Calculated properties

crystal  system  method  remark  result
Ni substituting for Si at the Σ5 (210)[001] symmetric tilt grain boundary in fluorite NiSi2  one antisite atom per 1.30 nm²  RPBE  not checked against measurements; the cut leaves faces that lie above the crystal's plain ones  Rice-Wang change in cleavage energy per antisite atom, negative when the antisite atom embrittles, with the atom at its minimum-energy site on either fracture surface 0.71 eV
RuAl (CsCl prototype), Σ3 (111)[1-10] symmetric tilt grain boundary, Ru on Al site  areal concentration: one antisite defect in every 0.62 nm²  DFT (r2SCAN)  not checked against measurements; the fracture surfaces are metastable  Rice-Wang change in cleavage energy per antisite atom, negative when the antisite atom embrittles, with the atom kept in the surface site it has on cleavage 0.02 eV; change in the work of separation per area (antisite atom left where the cleavage finds it) 0.01 J/m²; free-surface segregation energy from a substitutional site in bulk RuAl (negative if bound) (antisite atom left where the cleavage finds it) -0.32 eV